Calculated properties

AlGaInP3 [Cmc21] was studied in r2SCAN+D3(BJ) (remark: doubtful), where its electron band mass equals 0.34 mₑ.

The (100) surface of W3Al8 [C2/m] (4.5 Å film) was studied in r2SCAN, where its DOS near EF (about ±0.2 eV) equals 0.523 states/eV per atom.